Simulation summary

- Cu3Sc2 in I4/mmm: LDA electronic DOS in a window of about ±0.4 eV centered on the Fermi energy 0.632 states/eV per atom
- RhYBC in P4/nmm, neutral Rh_i, 32-atom cell: HSE electronic DOS in a window of about ±0.4 eV centered on the Fermi energy 0.332 states/eV per atom
- FeCu4S4 in I-42m: rMS-RPBEl electronic DOS in a window of about ±0.4 eV centered on the Fermi energy 0.354 states/eV per atom, DOS spin polarization near E_F 63.71 %, highest spin magnetic moment among all atomic sites 3.161 μ_B
- Co4Pt in I4/m, (110) surface, 8.0 Å film: HSE (remark: doubtful: it includes the strain energy of another functional's geometry) surface energy γ 1.85 J/m²
- SrGeSe3 in C2/m: r²SCAN lattice parameter along the a axis 12.36 Å, unit-cell parameter b 9.467 Å, c-axis lattice parameter 4.844 Å, ρ_calc 4.661 g/cc, average nearest-neighbor distance ⟨d_NN⟩ 2.508 Å, conventional unit cell angle β 92.81 °
- PdCo3(10-10) surface in P6_3/mmc, 8.9 Å film: GGA-PBEsol net magnetic moment μ 1.45 μB/atom
- SnTe in Pnma: rVV10 electronic DOS in a window of about ±0.4 eV centered on the Fermi energy 0.085 states/eV per atom
- Co4Ir2MoTa in Amm2, neutral Va_Ir, 32-atom cell, from the pure elements: r²SCAN formation enthalpy 3.13 eV
- ScPdSi in P-6m2: GGA-PBEsol electronic DOS in a window of about ±0.2 eV centered on the Fermi energy 0.409 states/eV per atom, shear modulus (VRH average) 63.01 GPa, E_VRH 163.4 GPa, C11 266.0 GPa, C12 118.7 GPa, C13 88.07 GPa
- GaNi2V(100) surface in I4/mmm, 3.9 Å film: HSEsol (remark: doubtful: it includes the strain energy of another functional's geometry) surface energy γ 2.20 J/m²
- Sc8P3Te3S in R-3m, neutral Va_Sc (5-fold site), 30-atom cell, from the pure elements: GGA-PBEsol formation enthalpy 2.46 eV
- Co2Na5S4Br in Imm2: GGA-PBEsol computed widest DOS gap near the Fermi level E_F 0.376 eV, computed highest occupied to lowest unoccupied eigenvalue gap 0.376 eV